Computed values

HSE06 gives CuSn2S4 (P4332) a calculated smallest direct band-gap energy Eg,dir of 0.41 eV.
HSE06 predicts that CaScAl3O7 (P-1) has a calculated smallest direct band-gap energy Eg,dir of 6.27 eV, a D_calc of 2.86 g/cc and an energy above the lowest-energy combination of other phases of 34 meV per atom.
HSE06 gives B2AsP (I-42d) a calculated smallest direct band-gap energy Eg,dir of 2.05 eV and a calculated band-gap energy (incl. SOC) of 1.82 eV.
HSE06 gives MgV2O6 (magnesium metavanadate) (C2/m) a calculated smallest direct band-gap energy Eg,dir of 4.35 eV.
HSE06 gives Ba8Ca2V6O25 (P3) a calculated smallest direct band-gap energy Eg,dir of 3.87 eV.
HSE06 gives CaGe2O5 (P-1) a calculated smallest direct band-gap energy Eg,dir of 5.30 eV.
HSE06 gives Nb2MoO8 (Cm) a calculated smallest direct band-gap energy Eg,dir of 3.82 eV.
HSE06 gives Y2ScIrW2O12 (P21) a calculated smallest direct band-gap energy Eg,dir of 2.39 eV.
HSE06 gives VO2F·H2O (Pc) a calculated smallest direct band-gap energy Eg,dir of 3.74 eV.
HSE06 gives Ca16Si3Sb2Te7 (P1) a calculated smallest direct band-gap energy Eg,dir of 1.71 eV and a calculated band-gap energy (incl. SOC) of 1.52 eV.
HSE06 gives Rb2Si4O9 (P-62m) a calculated smallest direct band-gap energy Eg,dir of 5.09 eV.
HSE06 predicts that CaTh2N3F (Cmcm) has a calculated smallest direct band-gap energy Eg,dir of 2.67 eV and a calculated band-gap energy (incl. SOC) of 1.75 eV.
r²SCAN+U+rVV10 gives CuSO4 (cupric sulfate) (P-1) a calculated smallest direct band-gap energy Eg,dir of 1.85 eV.
r²SCAN gives Tl4Ba3V2O8TeBr2 (P-3m1) a calculated smallest direct band-gap energy Eg,dir of 1.15 eV.
HSE06 predicts that HgHfN2 (R-3m) has a calculated smallest direct band-gap energy Eg,dir of 2.42 eV.
HSE06 predicts that ordered Li3Ba0.5Ca1.5PN4 (P21/c) has a calculated smallest direct band-gap energy Eg,dir of 2.72 eV and a calculated band-gap energy (incl. SOC) of 2.52 eV.
HSE06 gives Na4Ag2MnCl8 (C2/m) a calculated smallest direct band-gap energy Eg,dir of 4.59 eV.
HSE06 gives LuAlF6 (R-3) a calculated smallest direct band-gap energy Eg,dir of 9.82 eV.
HSE06 gives Li3CuMgBeAl4Se2S8 (P1) a calculated smallest direct band-gap energy Eg,dir of 4.11 eV and a calculated band-gap energy (incl. SOC) of 4.10 eV.
HSE06 predicts that Na3Ga2(PO4)3 (Ia-3d) has a calculated smallest direct band-gap energy Eg,dir of 6.48 eV.
HSE06 predicts that CsTlMgSnO4 (P4/nmm) has a calculated smallest direct band-gap energy Eg,dir of 2.31 eV, a D_calc of 6.57 g/cc and an energy above the lowest-energy combination of other phases of 204 meV per atom.
HSE06+D3 gives CaCdIn(OH)S3 (R3m) a calculated smallest direct band-gap energy Eg,dir of 2.40 eV, a calculated band-gap energy (incl. SOC) of 2.01 eV, a D_calc of 4.52 g/cc and an energy above the lowest-energy combination of other phases of 11 meV per atom.
HSE06+D3 gives AgHg2InTe4 (I-42m) a calculated smallest direct band-gap energy Eg,dir of 0.58 eV, a calculated band-gap energy (incl. SOC) of 0.31 eV, a D_calc of 7.16 g/cc and an energy above the lowest-energy combination of other phases of 5 meV per atom.
HSE06 gives SrSiO3 (strontium metasilicate) (P212121) a calculated smallest direct band-gap energy Eg,dir of 6.71 eV.